Q: What does DFT (r2SCAN) give for Al₄SnO₇ (Pmn2₁) (at 600 K)?
A: The cubic anharmonic force as a percentage of the harmonic force at classical thermal displacements is 20, the four-phonon scattering as a percentage of all scattering of heat-carrying phonons is 15 and the 100 × κC/(κP + κC) is 15.

Task: estimate the DFT (r2SCAN) result for MnScAlS₄ (Imma).
Answer: max. phonon frequency 463 cm-1, frequency of the uppermost LO branch as q → 0 459 cm-1, mean vibrational frequency 231 cm-1, first-moment Debye temperature 443 K, maximum phonon gap width Δω_max 30 cm-1 and zero-point energy 42.9 meV atom⁻¹

Q: What does DFT (r2SCAN) give for beta-magnesium sulfate (at 600 K)?
A: The κL ∥ a (within one 100 nm grain) is 2.2 W/m-K, the κL ∥ b (within one 100 nm grain) is 2.6 W/m-K and the lattice contribution to the thermal conductivity along c within one grain of size 100 nm is 2.4 W/m-K.

Q: What does DFT (r2SCAN) give for TiPN₃ (Amm2) (remark: without LO-TO splitting)?
A: The highest optical phonon frequency at Γ is 1100 cm-1.

Task: estimate the DFT (r2SCAN) result for orthorhombic lanthanum gallate (at 600 K).
Answer: 50% thermal conductivity accumulation frequency 65 cm-1 and 90% thermal conductivity accumulation frequency 401 cm-1

Q: What does DFT (r2SCAN) give for Ba₃MgRh₂O₉ (P6₃/mmc)?
A: The mean force-constant self-term for Ba is 84 N/m, the mean force-constant self-term for Mg is 136 N/m, the mean force-constant self-term for Rh is 565 N/m and the mean force-constant self-term for O is 162 N/m.

Q: What does DFT (r2SCAN) give for RhPTe (Pbca) (at 600 K)?
A: The cubic anharmonic force as a percentage of the harmonic force at classical thermal displacements is 17, the four-phonon scattering as a percentage of all scattering of heat-carrying phonons is 6 and the 100 × κC/(κP + κC) is 2.

Task: estimate the r2SCAN+rVV10 and r2SCAN result for C₂H₆KN₄O₄P (Fdd2).
Answer: 11 component of the elastic stiffness tensor in Voigt notation 48.1 GPa, 12 component of the elastic stiffness tensor in Voigt notation 22.8 GPa, 13 component of the elastic stiffness tensor in Voigt notation 28.5 GPa, 22 component of the elastic stiffness tensor in Voigt notation 72.8 GPa, 23 component of the elastic stiffness tensor in Voigt notation 17.7 GPa and 33 component of the elastic stiffness tensor in Voigt notation 39.4 GPa

Q: What does r2SCAN+rVV10 give for BiIn₂Te₄ (P4/nnc) (at 600 K)?
A: The κL is 0.72 W/m-K, the lattice thermal conductivity κ_pure of isotopically pure material is 0.72 W/m-K, the κph with boundary scattering for 100 nm grains is 0.56 W/m-K, the phonon thermal diffusivity is 0.63 mm²/s, the CV/V is 1.14 MJ/(m³ K) and the heat-capacity-weighted anharmonic linewidth-to-frequency ratio in percent is 4.3.

Q: What does DFT (r2SCAN) give for PrZnSbO (P4/nmm) (at 600 K)?
A: The ω at 50% κph accumulation (100 nm grains) is 65 cm-1 and the ω at 90% κph accumulation (100 nm grains) is 372 cm-1.

Task: estimate the r2SCAN + SOC result for BaCaTe4 (P4/nbm) (remark: The undoped crystal's own electrons and holes change the coefficient by 10 μV/K or more up to 10¹⁹ per cm³ at 600 K and up to 10¹⁹ at 900 K, and the second set's often at heavier doping and lower temperature too. Those values, of which some even have their sign reversed, hang on the gap, and on giving electrons and holes the same relaxation time. r2SCAN usually makes a gap too narrow. HSE06 gives these bands a gap of 0.80 eV).
Answer: intrinsic electrical conductivity in the a direction divided by the relaxation time at 300 K 0.00068 ×10¹⁸ per Ω m s, intrinsic electrical conductivity in the a direction divided by the relaxation time at 600 K 0.18 ×10¹⁸ per Ω m s, intrinsic electrical conductivity in the a direction divided by the relaxation time at 900 K 1.4 ×10¹⁸ per Ω m s, ratio of c-axis electrical conductivity to relaxation time at 300 K without doping 9.9e-05 ×10¹⁸ per Ω m s, ratio of c-axis electrical conductivity to relaxation time at 600 K without doping 0.021 ×10¹⁸ per Ω m s and ratio of c-axis electrical conductivity to relaxation time at 900 K without doping 0.14 ×10¹⁸ per Ω m s

Q: What does DFT (r2SCAN) give for yttrium oxysulfate (Y₂O₂(SO₄)) (C2/c) (at 600 K)?
A: The median mean free path of heat carriers is 4.3 nm, the κ-weighted median phonon speed is 2.7 km s⁻¹ and the median phonon lifetime (heat-carrying modes) is 1.6 ps.